trigonal LaCrP2O8 [P-3, No. 147] by r2SCAN+U → average QTAIM atomic volume of La 18.1 Å³, average QTAIM atomic volume of Cr 7.6 Å³, average QTAIM atomic volume of P 2.7 Å³, average QTAIM atomic volume of O 14.0 Å³
tetragonal Pt4FeW [P4/mmm, No. 123] by r2SCAN → average QTAIM atomic volume of W 12.8 Å³, average QTAIM atomic volume of Fe 9.6 Å³, average QTAIM atomic volume of Pt 16.7 Å³
Al2AmCmO6 [Imm2] by r2SCAN → average QTAIM atomic volume of Al 3.1 Å³, average QTAIM atomic volume of Am 16.0 Å³, average Bader volume of Cm 15.7 Å³, average QTAIM atomic volume of O 11.3 Å³
tetragonal BiPt4Sr2Sb3 [P-4m2, No. 115] by r2SCAN → average QTAIM atomic volume of Sr 19.4 Å³, average QTAIM atomic volume of Pt 26.2 Å³, average QTAIM atomic volume of Bi 24.7 Å³, average QTAIM atomic volume of Sb 23.6 Å³
orthorhombic AlNiMg [Imma, No. 74] by r2SCAN → average QTAIM atomic volume of Mg 5.9 Å³, average QTAIM atomic volume of Ni 23.8 Å³, average QTAIM atomic volume of Al 14.2 Å³
maslovite (PtBiTe) by r2SCAN+rVV10 → average QTAIM atomic volume of Bi 24.8 Å³, average QTAIM atomic volume of Pt 22.8 Å³, average QTAIM atomic volume of Te 27.3 Å³
trigonal Sr6N3H2Br [P-3m1, No. 164] by r2SCAN → average QTAIM atomic volume of Sr 19.9 Å³, average QTAIM atomic volume of N 22.2 Å³, average QTAIM atomic volume of H 17.5 Å³, average QTAIM atomic volume of Br 35.3 Å³
tetragonal Pt12FeMg3 [P4/mmm, No. 123] by r2SCAN → average QTAIM atomic volume of Mg 4.9 Å³, average QTAIM atomic volume of Fe 9.4 Å³, average QTAIM atomic volume of Pt 18.0 Å³
K3TlCu2F9 [C2] by r2SCAN+U → average QTAIM atomic volume of K 19.2 Å³, average QTAIM atomic volume of Tl 20.1 Å³, average QTAIM atomic volume of Cu 8.9 Å³, average QTAIM atomic volume of F 14.6 Å³
monoclinic ZnY2Ge2 [C2/m, No. 12] by r2SCAN → average QTAIM atomic volume of Y 17.1 Å³, average QTAIM atomic volume of Zn 17.4 Å³, average QTAIM atomic volume of Ge 26.7 Å³
orthorhombic GaPtScGe [Cmc21, No. 36] by r2SCAN → average QTAIM atomic volume of Sc 11.4 Å³, average QTAIM atomic volume of Pt 23.2 Å³, average QTAIM atomic volume of Ga 15.2 Å³, average QTAIM atomic volume of Ge 17.9 Å³
tetragonal AlPt12Mn3 [P4/mmm, No. 123] by r2SCAN → average QTAIM atomic volume of Mn 9.6 Å³, average QTAIM atomic volume of Pt 17.0 Å³, average QTAIM atomic volume of Al 5.1 Å³